Simulation summary

| crystal | symmetry | case | functional | result |
|---|---|---|---|---|
| aluminum oxide chloride (AlOCl) | Pca21 | 2D sheet, thickness of 2 layers | HSE12s | calculated band gap 5.92 eV |
| Nb2Fe(100) slab | I4/mmm | 7.8 Å thick film | DFT (PBEsol) | calculated band gap 0.00 eV |
| Sc3SiN | - | (100) film, about 9 Å thick (on the ordered crystal's own axes), with Lu for the outermost Sc | DFT (PBEsol) | work function 2.81 eV |
| Pt6Ni5Si(010) slab | Cmmm | 11.5 Å thick film | r2SCAN meta-GGA | surface energy 2.25 J/m2 |